DFT results

Calculations on Pd6CdSb (P4/mmm, #123) with PET-OMAD-S (machine-learned potential) yield a lowest optical phonon at the zone centre (negative if imaginary) of 71.01 cm⁻¹.